Q: What does HSE give for the Cl-decorated V_O near the interface between Al<sub>2</sub>SiO<sub>5</sub> and GaN(0001) (0.8 Å into the amorphous Al2SiO5 from interface 1, the Ga face, (0001), of GaN against Al2SiO5) (remark: one site in one model; shallow levels aren't counted)?
A: The charge state with the lowest formation energy at every Fermi level in the GaN gap is 1 e.

Q: What does HISS give for Al on Ga's site near the interface of Al2O3 on GaN(0001) (6.1 Å into the GaN from interface 1, the Ga face, (0001), of GaN against Al2O3, at a site bonded to 4 N) (remark: one site in one model; shallow levels aren't counted)?
A: The charge state with the lowest formation energy at every Fermi level in the GaN gap is 0.00 e.

Q: What does TASK give for vacant O site near the boundary between HfO<sub>2</sub> and GaN(0001) (3.5 Å into the amorphous HfO2 from interface 2, the N face, (000-1), of GaN against HfO2, at a site bonded to 4 Hf) (remark: one site in one model; shallow levels aren't counted; includes a wider rearrangement of the stack; a nearby site is lower; a lower state of another sort isn't counted; a lower structure may be missing)?
A: The charge state with the lowest formation energy at every Fermi level in the GaN gap is 2 e.